Calculated properties

| Compound | Space group | System | Functional | Remark | Result |
|---|---|---|---|---|---|
| COH(a) → OH(a) + C(a), NiSi(111), Ni/Si termination | - | - | harmonic transition-state theory on optB88-vdW//rev-vdW-DF2 | the same calculation in rev-vdW-DF2 missed its lab check on barriers; the surface itself rearranges | log10 of the backward rate constant in s⁻¹ (300 °C, per site at unit coverages) -3.3 |
| hydroxylated wurtzite ZnO(0001) with 5.6×10¹⁴ cm⁻² bridging OH groups | - | reaction O-H* + SiMe3(NMe2) → O-SiMe3* + HNMe2 (first ligand exchange), cell cross-section 1.08 nm² parallel to the surface | HSE06-D3(BJ)//r2SCAN+rVV10 | not checked against measurements; the polar slab has an unscreened field | reaction energy (from the separated reactants to the separated products) -1.12 eV; reaction energy (from the separated reactants to the adsorbed products, before desorption) -1.59 eV; desorption energy of the gaseous product 0.47 eV |
| tetragonal ZrO2 (P42/nmc) with cation sites 6.25% occupied by Ge and O sites 3.12% vacant, uncompensated | - | 0 GPa, Zr30Ge2O62 quasirandom supercell, single configuration | GGA-PBEsol | not checked against measurements | mean optical permittivity 5.69 |
| MgCl2(10-14) facet | - | reaction MgH2* → Mg vacancy + MgH2(g) at a top Mg atom (originally bonded to 5 Cl), simulation cell with a 1.56 nm² cross-section parallel to the surface | r2SCAN+rVV10 | not checked against measurements | desorption energy of the etch product 2.72 eV |
| W at the Σ5 (001) twist grain boundary in fcc Rh | - | one solute atom per 0.72 nm² | RPBE | only its sign in r2SCAN was checked against measurements | Rice-Wang change in the work of separation per solute atom (negative if embrittling) (solute at its most stable site on either fracture surface) -0.22 eV |
| thermal ALD of Ir on Ir(111) from IrH(PF3)4, then CH3CH2I, then H2 | - | doses: 10 Pa for 2 s then 100 Pa for 10 s then 100 Pa for 10 s, with 5 s purges | a mean-field microkinetic model on rev-vdW-DF2 (worse than guessing on published processes) | this model missed its lab check; no growth of Ir, with solid C favoured; that may be false, as this functional puts deposition too far uphill | net Ir growth per cycle (100 °C) 0.00 atoms/nm² |
| β-Si3N4 | P6_3/m | C-C pair (C_N–C_Si), charge -1, Cs symmetry, local vibrational mode: the only one found about its light atoms, shared by the defect's C and C | PBEsol at r2SCAN's lattice | further local modes may be missing | harmonic wavenumber 1466 cm-1 |
| initially bare Si(100), with buckled dimers (p(2×2)), then modified (added Cl: 1.7 per nm²) | - | recoil ejection of Cl from the surface, kick along the outward normal to the Cl atom, which has 1 Cl-Si bond to the surface and is outermost, 1.18 nm² cell at 0 K, one trajectory after a recoil of 5.063 eV | r2SCAN molecular dynamics | - | greatest force pulling the Cl back 2.63 eV/Å; rise of the Cl at the greatest force 0.60 Å; angle of its flight from the normal (as the Cl comes clear) 19 degrees; kinetic energy of its lateral motion (as the Cl comes clear) 0.06 eV; kinetic energy of the slab (as the Cl comes clear) 0.29 eV; largest displacement in the slab (as the Cl comes clear) 0.55 Å |